Calculated properties

## beta-ZrSi in Cmcm, (001) surface, 9.4 Å film
PET-MAD-S 1.6 (machine-learned potential) results
surface formation energy: 1.96 J m⁻²

## θ-Al2O3, (110)-oriented surface, film thickness 11.4 Å
SevenNet-0 (machine-learned potential) results
surface formation energy: 1.80 J m⁻²
experimental value: Al2O3 (phase not stated): mean surface energy = 0.905 J/m² (polycrystal)

## InGaAlAs3 in P3m1, (11-20) surface, 4.1 Å film
PBEsol results
surface formation energy: 0.54 J m⁻²

## fcc Ti, (001)-oriented surface, film thickness 6.2 Å
MEAM (force field) results
surface formation energy: 2.51 J m⁻²
experimental value: Ti (P63/mmc): mean surface energy = 1.7 J/m²

## ordered Hf0.5Zr0.5RuSb in No. 160, (11-20)-oriented surface, film thickness 6.6 Å
PET-OMAD-S (machine-learned potential) results
remark: doubtful: the cell's symmetry or starting geometry may have kept it from a lower structure
surface formation energy: 1.50 J m⁻²

## Al3ZnC3 in No. 160, (11-20)-oriented surface, film thickness 5.1 Å
PET-OMat-S (machine-learned potential) results
surface formation energy: 1.65 J m⁻²

## CuSr2O3 in No. 71, (001)-oriented surface, film thickness 12.7 Å
PET-MAD-S 1.6 (machine-learned potential) results
surface formation energy: 0.65 J m⁻²

## AlGaO3 in No. 148, (10-11)-oriented surface, film thickness 8.1 Å
SevenNet-l3i5+D3(BJ) (machine-learned potential) results
surface formation energy: 2.02 J m⁻²

## AuPtTi2 in No. 123, (110)-oriented surface, film thickness 4.0 Å
EAM (force field) results
surface formation energy: 1.50 J m⁻²

## Al2CuTi in No. 44, (100)-oriented surface, film thickness 8.2 Å
PBE results
surface formation energy: 1.38 J m⁻²

## Nb2AsP in Imm2, (010) surface, 3.4 Å film
LDA results
remark: doubtful: it includes the strain energy of another functional's geometry
surface formation energy: 2.21 J m⁻²

## matlockite-type BaFCl, (100)-oriented surface, film thickness 6.6 Å
rev-vdW-DF2 results
remark: doubtful: it includes the strain energy of another functional's geometry
surface formation energy: 0.60 J m⁻²

## AlGa5N6 in No. 157, (10-10)-oriented surface, film thickness 4.8 Å
PET-OMAD-S+D3(BJ) (machine-learned potential) results
surface formation energy: 2.31 J m⁻²

## IrSi in No. 198, (001)-oriented surface, film thickness 4.7 Å
SevenNet-l3i5 (machine-learned potential) results
surface formation energy: 0.91 J m⁻²

## Ge2N2O in No. 44, (110)-oriented surface, film thickness 8.8 Å
PBE results
surface formation energy: 1.50 J m⁻²

## Si2C in Imm2, (100) surface, 4.8 Å film
PBEsol results
remark: doubtful: it includes the strain energy of another functional's geometry
surface formation energy: 2.08 J m⁻²

## NbHfC2 in No. 166, (11-20)-oriented surface, film thickness 6.4 Å
PBE results
surface formation energy: 3.27 J m⁻²

## ordered Mg0.6Zn0.4O in No. 139, (110)-oriented surface, film thickness 4.3 Å
PBE results
surface formation energy: 0.74 J m⁻²

## ordered Hf0.5Zr0.5N in No. 123, (110)-oriented surface, film thickness 4.6 Å
PET-OMAD-S (machine-learned potential) results
surface formation energy: 1.45 J m⁻²

## hcp Ag, (11-20)-oriented surface, film thickness 4.4 Å
WC results
remark: doubtful: it includes the strain energy of another functional's geometry
surface formation energy: 1.16 J m⁻²
experimental value: Ag (Fm-3m): mean surface energy = 1.14 J/m² (crystal-vapor)

## Ruddlesden–Popper CdCs2Cl4, (100)-oriented surface, film thickness 8.1 Å
PET-OMat-S (machine-learned potential) results
surface formation energy: 0.15 J m⁻²

## In2Al3As5 in R3m, (11-20) surface, 6.2 Å film
PET-OMAD-S (machine-learned potential) results
surface formation energy: 0.67 J m⁻²

## hexagonal MgB2, (11-20)-oriented surface, film thickness 6.2 Å
PBEsol results
remark: doubtful: it includes the strain energy of another functional's geometry
surface formation energy: 2.53 J m⁻²

## ordered In0.5Al0.5N in No. 31, (010)-oriented surface, film thickness 17.7 Å
PBE results
surface formation energy: 3.14 J m⁻²